Ta substituting for Hf in HfVMn4 [F-43m] (1 in 4) was studied in LDA (remark: doubtful: it includes the strain energy of another functional's geometry), where its substitution energy E_sub equals -0.07 eV.
Substitutional Mn on the Mg site (Mn_Mg) in magnesium vanadium oxide MgVO3 [Cmcm] (1 in 6) was studied in WC (remark: doubtful: it includes the strain energy of another functional's geometry), where its substitution energy E_sub equals 2.72 eV.
Within PBEsol, substitutional W on the Nb site (WNb) in bismuth niobium oxide BiNbO4 [C2/c] (1 in 4) is found to have a substitution energy E_sub of 2.77 eV.
P substituting for B in NiB [Cmcm] (1 in 12) was studied in PBEsol, where its substitution energy E_sub equals 1.50 eV.
Within vdW-DF-cx, substitutional Sb on the Mo site (Sb_Mo) (site 1 of 2) in molybdenum vanadium tin sulfide Mo2VSnS8 [P3m1] (1 in 6) (remark: doubtful: it includes the strain energy of another functional's geometry) is found to have a substitution energy E_sub of 4.40 eV.
Fe substituting for Pt in PtAuCuIn [I-4m2] (1 in 8) was studied in SevenNet-l3i5 (machine-learned potential), where its substitution energy E_sub equals 1.35 eV.
Within r2SCAN+SOC, substitutional Ga on the Si site (GaSi) (3-fold site) in lanthanum copper silicide La2CuSi2 [C2/m] (1 in 12) (remark: doubtful: it includes the strain energy of another functional's geometry) is found to have a substitution energy E_sub of 0.41 eV.
Substitutional Os on the Fe site (OsFe) (site 1 of 4) in intermetallic Sc3Fe8Ga [Cm] (1 in 24) was studied in PET-OMat-S (machine-learned potential), where its substitution energy E_sub equals 0.04 eV.
Within r2SCAN+D3(BJ), substitutional Se on the Te site (SeTe) (site 2 of 5) in ordered PtS0.75Te1.25 [P3m1] (1 in 20) is found to have a substitution energy E_sub of -0.06 eV.
Hf substituting for Sc in Lu2ScAlO6 [R3] (1 in 4) was studied in PBEsol, where its substitution energy E_sub equals 1.74 eV.
Sr substituting for La (next to 4 Al and 4 Mg) in MgLa3Al2 [P-3m1] (1 in 18) was studied in PBEsol, where its substitution energy E_sub equals 0.47 eV.
Within r2SCAN+SOC, substitutional As on the Sn site (AsSn) in stannite-type Cu2ZnSnS4 (1 in 4) (remark: doubtful: it includes the strain energy of another functional's geometry) is found to have a substitution energy E_sub of 1.69 eV.
Within r2SCAN+SOC, substitutional Si on the Ti site (SiTi) in γ-TiAl [P4/mmm] (1 in 16) is found to have a substitution energy E_sub of 0.29 eV.
Within r2SCAN, Ga substituting for Al (site 3 of 4) in Ti3Al7 [P-1] (1 in 21) is found to have a substitution energy E_sub of -0.02 eV.
Substitutional K on the Na site (KNa) (4-fold site) in intermetallic Na10SrSn12 [I-43m] (1 in 20) was studied in BEEF-vdW (remark: doubtful: it includes the strain energy of another functional's geometry), where its substitution energy E_sub equals -0.09 eV.
Substitutional S on the Se site (SSe) in SrSeO3 [Pnma] (1 in 8) was studied in r2SCAN+rVV10, where its substitution energy E_sub equals -1.61 eV.